Calculations on KInPo [P2₁/m] with GGA-PBEsol yield an incompressibility of 18 GPa.